HSE06 (on a learned potential's structures, which DFT didn't relax again where its forces were small, with any size correction from that potential's own relaxations, and in HSE06's lattice) predicts that Lu₂Cu₂O₅ (space group Pna2₁) has an Em(V_Cu) along the lowest-barrier path (HSE06) of 1.35 eV.